DFT results

At the r2SCAN level, SrAu$_{2}$(SO$_{4}$)$_{4}$ [#15] shows a highest infrared-active longitudinal optical mode frequency of 1374 cm⁻¹. At the r²SCAN and r²SCAN+rVV10 level, SnS [Cmc21] shows a highest infrared-active longitudinal optical mode frequency of 296 cm⁻¹. According to r²SCAN+U and HSE06, NiGaCrO4 [P4122] has a highest infrared-active longitudinal optical mode frequency of 743 cm⁻¹. At the r²SCAN and r²SCAN+rVV10 level, zirconium disulfide [#186] shows a highest infrared-active longitudinal optical mode frequency of 349 cm⁻¹. At the r²SCAN and HSE06 level, MnRh$_{2}$S$_{4}$ (manganese rhodium sulfide) [#227] shows a highest infrared-active longitudinal optical mode frequency of 346 cm⁻¹. According to r2SCAN, ZrGeF$_{6}$ [#225] (remark: has imaginary modes) has a highest infrared-active longitudinal optical mode frequency of 589 cm⁻¹. According to r2SCAN, Sc$_{3}$RhS$_{6}$ (scandium rhodium sulfide) [#148] has a highest infrared-active longitudinal optical mode frequency of 375 cm⁻¹. According to r2SCAN, sodium yttrium pyrophosphate [#4] has a highest infrared-active longitudinal optical mode frequency of 1242 cm⁻¹. According to r²SCAN and HSE06, SrRuIrO6 [P312] has a highest infrared-active longitudinal optical mode frequency of 687 cm⁻¹. According to r2SCAN, Zn$_{4}$P$_{6}$ON$_{12}$ [#217] has a highest infrared-active longitudinal optical mode frequency of 1156 cm⁻¹. At the r2SCAN level, CaBe(PO$_{4}$)F [#14] shows a highest infrared-active longitudinal optical mode frequency of 1190 cm⁻¹. At the r2SCAN level, low-temperature argyrodite Li$_{6}$AsS$_{5}$I shows a highest infrared-active longitudinal optical mode frequency of 490 cm⁻¹.